When a sheet of BiSe2 (space group C2/m) (2 layers) is calculated with r2SCAN+D3(BJ) (remark: doubtful), the ionization potential is 5.04 eV.
We ran BEEF-vdW on the (111) surface of vacancy-ordered double perovskite Rb2ZrCl6 (space group Fm-3m) (17.5 Å film) and found that its ionization potential is 7.25 eV.
We ran rVV10 on an ultrathin sheet of Zr₃Ti₂S₁₀ (space group C2/m, no. 12) (layer count 1) and found that its ionization potential is 6.35 eV.
We ran r2SCAN+D3(BJ) on an ultrathin sheet of SiSe₂ (silicon(IV) selenide) (space group P4̄m2, no. 115) (layer count 1) and found that its ionization potential is 5.08 eV.
When an ultrathin sheet of HfSn₃S₅Se₃ (space group Pm, no. 6) (layer count 1) is calculated with r2SCAN+D3(BJ), the ionization potential is 6.33 eV.
When a (100) slab of GeSi₃ (space group Pmmn, no. 59) (d_slab = 11.7 Å, hydrogen termination) is calculated with HISS, the ionization potential is 5.18 eV.
We ran DFT-r2SCAN on the (110) surface of Ag2ClBr (space group I-42d) (10.6 Å film) and found that its ionization potential is 6.57 eV.
When S-site Bi in a sheet of SnSSe (1 out of 12) is calculated with DFT-PBEsol (remark: doubtful), the ionization potential is 5.66 eV.
When a (100) slab of Ca₂BiF (space group P4/nmm, no. 129) (11.6 Å thick) is calculated with optB88-vdW, the ionization potential is 2.71 eV.
We ran r2SCAN+D3(BJ) on a neutral S-site vacancy (next to 2 Cu and 2 Zr) in a sheet of Cu₂ZrS₃ (supercell of 36 atoms) (remark: doubtful) and found that its ionization potential is 5.38 eV.
We ran DFT-PBEsol on a neutral Te-site vacancy in a sheet of Ga₂TeSe (supercell of 32 atoms) and found that its ionization potential is 5.30 eV.
When a (100) slab of TlHBr₂ (space group I4/mcm, no. 140) (14.7 Å thick) is calculated with TASK, the ionization potential is 6.62 eV.
When the (11-20) surface of LuBiO2 (space group R-3m) (3.4 Å film) is calculated with mTASK, the ionization potential is 3.52 eV.
We ran DFT (LDA) on a sheet of GeP (space group R-3m) (3 layers) and found that its ionization potential is 4.88 eV.
We ran HSE12s on a (001) slab of AuBiTe (space group P2₁3, no. 198) (3.4 Å thick) and found that its ionization potential is 5.09 eV.
We ran DFT-HSE06 on a slab cut parallel to the (100) plane of KGeF₃ (thickness ≈ 14 Å, indices referred to the ordered cell, Na substituted for the outermost K) and found that its ionization potential is 6.61 eV.
We ran AM05 on a (100) slab of ScSeS (space group P1̄, no. 2) (3.7 Å thick) and found that its ionization potential is 5.01 eV.
We ran HSE06+D3 on an ultrathin sheet of YFBr₂ (space group Immm, no. 71) (4L) and found that its ionization potential is 8.30 eV.
When an ultrathin sheet of Mg₂MnCl₆ is calculated with HISS, the ionization potential is 8.58 eV.
When the (11-20) surface of KCdBiCl6 (space group P312) (10.4 Å film) is calculated with DFT-r2SCAN, the ionization potential is 7.46 eV.
When an ultrathin sheet of GaSe (gallium monoselenide) is calculated with DFT-PBEsol, the ionization potential is 5.53 eV.
When the (010) surface of Ca2ZrO4 (space group Pbam) (4.9 Å film) is calculated with DFT-PBEsol, the ionization potential is 4.94 eV.
When a (100) slab of Li₂PtF₆ (lithium hexafluoroplatinate(IV)) (space group P4₂/mnm, no. 136) (9.3 Å thick) is calculated with HISS, the ionization potential is 9.78 eV.
When the (010) surface of RbNbS3 (space group Cmc21) (12.1 Å film) is calculated with DFT-r2SCAN, the ionization potential is 4.72 eV.